DFT results

## Sc3Zr5N8 in R-3m, No. 166
DFT-r2SCAN results
net spin moment: 0.0 μ_B/atom

## TiWPd6 in P4/mmm, No. 123
DFT-r2SCAN results
D_calc: 12.21 g/cm3
decomposition energy (negative if stable): 62 meV/atom
E_coh per atom: 4.98 eV atom⁻¹
D(E_F): 0.48 per eV per atom

## Cs6Sb2Se7 in P-1, No. 2
HSE06+D3 results
computed band gap: 2.1 eV

## Dy2NCl3 in Pbcn, No. 60
DD-RSH-CAM results
remark: 4f levels left out
computed band gap: 5.9 eV

## Si16S31 in P1
DFT-HSE06 results
computed min. direct gap: 3.03 eV

## LiCuP2N4 in P222_1, No. 17
DFT-r2SCAN results
D_calc: 4.16 g/cm3
decomposition energy (negative if stable): 14 meV/atom
E_coh per atom: 4.54 eV atom⁻¹

## Zr4Mn3Fe3Ni2 in R-3m
DFT-r2SCAN results
remark: the magnetic order is undecided
net spin moment: 0.7 μ_B/atom

## Mg2AlSbO6 in R3, No. 146
DFT-r2SCAN results
B_0: 173 GPa